Calculated properties

(001)-oriented Fe3PdNi6 surface [P2_1/m], 8.2 Å thick film by PBEsol => mean distance to the nearest neighbour 2.419 Å, distance between the film's outermost nuclei 7.213 Å, shortest distance between two atoms 2.316 Å
(010)-oriented double perovskite Ca2ScOsO6 surface, 5.6 Å thick film by HSE06 (remark: not the ground state) => mean distance to the nearest neighbour 1.972 Å, distance between the film's outermost nuclei 4.833 Å, shortest distance between two atoms 1.844 Å
(100)-oriented Mg2Ru2Sn surface [P4/mbm], 6.6 Å thick film by r2SCAN => mean distance to the nearest neighbour 2.541 Å, distance between the film's outermost nuclei 5.240 Å, shortest distance between two atoms 2.315 Å
Th2NSbO [I-4m2], (100) surface, 10.0 Å film by PBEsol => mean distance to the nearest neighbour 2.463 Å, distance between the film's outermost nuclei 8.005 Å, shortest distance between two atoms 2.181 Å